crystal  space group  functional  remark  top zone-centre optical mode [cm-1]
Ag2SbTe2Se  Cmc2_1  PET-OMat-S (machine-learned potential)  without LO-TO splitting  186
SrSbAsO6  P312  DFT (PBEsol)  without LO-TO splitting  680
potassium gold phosphide K5AuP2  R-3m  DFT (PBEsol)  without LO-TO splitting  309
Fe4NiAl5  P4/mmm  r2SCAN meta-GGA  doubtful: it relaxed to a cell whose proportions differ from the given one's by over 8%; without LO-TO splitting  396
YWO4  C2/c  SevenNet-0 (machine-learned potential)  without LO-TO splitting  699
palladium tin sulfide PdSnS  P2_13  DFT (PBEsol)  without LO-TO splitting  290
Y5SiSe4  I4/m  DFT (PBEsol)  without LO-TO splitting  325
yttrium gold selenide Y6AuSe5  C2/m  PET-MAD-S 1.6 (machine-learned potential)  without LO-TO splitting  174
KAuCl2  C2/m  GAM  without LO-TO splitting  284
Ir-Ni compound Ir3Ni7  C2/m  DFT (PBEsol)  without LO-TO splitting  272
Ti-V-Bi compound Ti4VBi2  I4/mcm  r2SCAN meta-GGA  without LO-TO splitting  365
Ru-Pt-Al compound Ru3PtAl4  R-3m  DFT (PBEsol)  without LO-TO splitting  344
francium selenide Fr2Se  Fm-3m  DFT (PBEsol)  without LO-TO splitting  87
Co-Pt compound Co7Pt6  R-3m  DFT (PBEsol)  without LO-TO splitting  348
Hf-Pd-Ag-In compound HfPdAgIn  F-43m  PET-OMAD-S (machine-learned potential)  without LO-TO splitting  148
hafnium tantalum gallium carbide HfTaGaC  P-3m1  DFT (PBEsol)  without LO-TO splitting  664
lead tin mercury sulfide Pb2Sn2HgS5  Cm  PET-OMAD-S (machine-learned potential)  without LO-TO splitting  306
Mg4IrPtAl2  P-6m2  DFT (PBEsol)  without LO-TO splitting  357
Ta-Nb-Mo compound TaNb2Mo3  Pmma  DFT (PBEsol)  without LO-TO splitting  269
Cd4AsSe2I  I-42m  PET-OMat-S+D3(BJ) (machine-learned potential)  without LO-TO splitting  240
Mn-Ga-Al compound Mn6Ga5Al  Cmmm  DFT (PBEsol)  without LO-TO splitting  328
Sc3AsSe2  C2/m  PET-MAD-S 1.6 (machine-learned potential)  without LO-TO splitting  262
NaTaOCl4  C2/m  MACE-MPA-0+D3(BJ) (machine-learned potential)  without LO-TO splitting  470
rhenium iron phosphide ReFeP  Pnma  PET-OMat-S (machine-learned potential)  without LO-TO splitting  476
Zr3S2Se4  C2/m  rVV10  without LO-TO splitting  291
calcium mercury bromide CaHgBr2  R-3m  DFT (PBEsol)  without LO-TO splitting  242
zinc zirconium fluoride Zn2ZrF8  C2/m  PET-MAD-S 1.6 (machine-learned potential)  without LO-TO splitting  623
PdCuAsO  P4/nmm  MACE-MPA-0 (machine-learned potential)  without LO-TO splitting  449
ZrTiAs2  P-3m1  r2SCAN meta-GGA  without LO-TO splitting  285
SnGe2Se2Te  Cmc2_1  PET-OMat-S (machine-learned potential)  without LO-TO splitting  182
Sn2Si7C  R3m  DFT (PBEsol)  without LO-TO splitting  714
ordered PbS0.6Se0.2Te0.2  Imm2  MACE-MPA-0 (machine-learned potential)  without LO-TO splitting  234